Simulation summary

formula & space group & system & functional & remark & result \\
\hline
Mg$_2$HgZnTe$_4$ & #115 & - & DFT-r2SCAN & - & lattice constant a 4.542 angstrom; c 12.76 angstrom \\
Ag2Sn & I4/mmm & - & DFT-PBEsol & doubtful & mean Fermi velocity ⟨v$_F$⟩ 9.872 10⁵ m/s \\
SrCa$_2$Zn$_2$ & #139 & - & DFT-HSE06 & - & average DOS within approximately ±0.4 eV of the Fermi level 0.751 states/eV per atom \\
Mn$_2$FePtNiPd$_7$ & #8 & - & DFT-r2SCAN & - & density ρ 11.23 g/cm^3; mean distance to the closest neighbouring atom 2.670 angstrom; lattice constant a 9.427 angstrom; b-axis length 5.474 angstrom; c 6.674 angstrom; lattice parameter β (conventional cell) 90.97 ° \\
Ir$_4$Sb$_4$Se$_3$S & #146 & - & DFT-PBEsol & - & energy relative to the composition-weighted average of IrSbSe and IrSbS in their P213 forms 8.670 meV per atom \\
In$_3$Se$_2$ & #43 & (100) surface plane, film 6.1 angstroms in thickness & PET-MAD-S 1.6 (machine-learned potential) & - & surface energy σ 0.18 J/m² \\
Ti$_2$CN & #156 & vanadium-for-titanium substitution (site 6 of 6), 1/24 substitution & MACE-MPA-0 (machine-learned potential) & - & energy of substitution 1.50 eV \\
Pb4Sn2S3Se3 & Pmm2 & neutral S vacancy (site 1 of 3), 24-atom cell, from the pure elements & PET-OMat-S (machine-learned potential) & - & formation enthalpy 2.07 eV \\
TiMo$_3$S$_8$ & #25 & neutral oxygen interstitial (O$_{i}$), 24-atom supercell, referenced to the pure elements & r2SCAN+D3(BJ)-ATM & - & formation enthalpy -0.27 eV \\
Ca$_3$Pt$_2$Rh$_2$Ge$_4$ & #71 & neutral platinum-site vacancy (V$_{Pt}$), 33-atom supercell, referenced to the pure elements & DFT-r2SCAN & - & formation enthalpy 2.03 eV \\
CsNaTiO$_3$ & #63 & gallium-for-titanium substitution (Ga$_{Ti}$), 1/8 substitution & DFT-HSE06 & - & calculated widest band gap in the vicinity of the Fermi level 3.372 eV; calculated ε(lowest unoccupied) − ε(highest occupied) 1.657 eV; total spin moment m$_s$ of the cell 1 Bohr magnetons; highest spin magnetic moment among all atomic sites 0.817 Bohr magnetons \\
Hf5Si3 & P63/mcm & Bi substituting for Si, 1 in 12 & DFT-r2SCAN & - & average DOS within approximately ±0.4 eV of the Fermi level 0.481 states/eV per atom \\
NpS$_2$ & #129 & (001) surface plane, film 7.5 angstroms in thickness & DFT-PBEsol & - & calculated band gap 0.00 eV \\
ErFe2B2 (erbium iron boride) & #139 & (100) face, 3.6 Å thick film & TM & - & total magnetic moment per atom 1.34 μB per atom \\
SrMgAg & - & (100) film, slab thickness of about 8 Å, indexed in the ordered cell, Ag atoms nearest the surface replaced with Au & DFT-r2SCAN & - & average DOS within approximately ±0.2 eV of the Fermi level 0.485 states/eV per atom \\
Mg$_2$YCu$_2$Ge$_2$ & #166 & (11$\bar{2}$0) surface plane, film 10.5 angstroms in thickness & DFT (LDA) & - & average DOS within approximately ±0.2 eV of the Fermi level 0.330 states/eV per atom \\
V$_3$CoNi$_2$Si$_3$ & #156 & (11$\bar{2}$0) surface plane, film 5.6 angstroms in thickness & DFT-r2SCAN & - & mean distance to the closest neighbouring atom 2.271 angstrom; distance between the top and bottom atomic planes of the slab 3.985 angstrom; shortest interatomic distance 2.212 angstrom \\
CrGeO4 & I41md & (110) surface, 4.4 Å film & DFT-HSE06 & - & conduction band minimum below the vacuum level 6.07 eV \\
YScInN$_3$ & #59 & lead-for-indium substitution (Pb$_{In}$), 1/8 substitution & DFT-PBEsol & - & energy of substitution 2.11 eV \\
In5Ga3Te2Se6 & P1 & Cl substituting for Se (site 3 of 6), 1 in 12 & r2SCAN+D3(BJ) & - & energy of substitution 0.72 eV \\
Ti$_2$WIn & #123 & neutral titanium on the indium site (Ti$_{In}$), periodic cell with 32 atoms & DFT-HSE06 & - & average DOS within approximately ±0.4 eV of the Fermi level 0.508 states/eV per atom \\
Rb$_2$ThAg$_2$Se$_4$ & #12 & neutral selenium on the silver site (Se$_{Ag}$), 27-atom supercell, referenced to the pure elements & PET-OMat-S+D3(BJ) (machine-learned potential) & - & formation enthalpy 0.97 eV \\
ZrSn3S6Se2 & P3m1 & Te substituting for Se (next to 3 Zr), 1 in 6 & HSE06+D3(BJ) & - & calculated widest band gap in the vicinity of the Fermi level 0.659 eV; calculated ε(lowest unoccupied) − ε(highest occupied) 0.659 eV \\
CaIrNiP2 & I-4m2 & - & vdW-DF3-opt2 & - & average DOS within approximately ±0.4 eV of the Fermi level 0.608 states/eV per atom \\
HgZnTe2 & Pna21 & (100) surface, 11.5 Å film & vdW-DF-C09 & - & conduction band minimum below the vacuum level 4.08 eV \\
TiCoNiCu & #216 & rhodium-for-nickel substitution (Rh$_{Ni}$), 1/8 substitution & DFT-PBEsol & - & average DOS within approximately ±0.4 eV of the Fermi level 0.576 states/eV per atom \\
Pd$_3$Ge & #62 & (010) surface plane, film 11.6 angstroms in thickness & SG4 & - & work function φ 4.41 eV \\
Hf4GeC2S & P-6m2 & neutral Hf vacancy (site 2 of 2), 32-atom cell, from the pure elements & rMS-RPBEl & doubtful: it includes the strain energy of another functional's geometry & formation enthalpy 4.77 eV \\
Mn$_7$Fe & #225 & - & DFT-PBEsol & - & lattice constant a 6.922 angstrom \\
SnGe$_{14}$Si & #160 & neutral germanium-site vacancy (V$_{Ge}$) (site 1 of 14), 48-atom supercell, referenced to the pure elements & rev-vdW-DF2 & doubtful: it includes the strain energy of another functional's geometry & formation enthalpy 1.81 eV \\
LaPd2Sn2 & C2/m & (010) surface, 3.4 Å film & DFT-HSE06 & doubtful: it includes the strain energy of another functional's geometry & surface energy σ 1.26 J/m² \\
Ru$_2$Ni$_5$Ge$_2$Si$_2$ & #156 & - & DFT-PBEsol & - & average DOS within approximately ±0.4 eV of the Fermi level 0.595 states/eV per atom \\